Computed values

- Lu3Pd4 (I4/mmm): r2SCAN+rVV10 crystallographic density Dx 11.98 g cm⁻³, cohesion energy 5.42 eV/atom, DOS(EF) 0.455 per eV per atom